{"compound": "NaKHgTe₂", "space_group": "P4̄m2, No. 115", "system": "at the lattice parameters of NaAgHgTe₂", "method": "AM05", "theoretical smallest direct gap [eV]": 0.507}
{"compound": "ordered CdSe₀.₅Te₀.₅", "space_group": "P3m1, No. 156", "system": "biaxial ε_∥ = -0.8%, (0001) plane", "method": "hybrid DFT (HSE06)", "theoretical smallest direct gap [eV]": 1.127}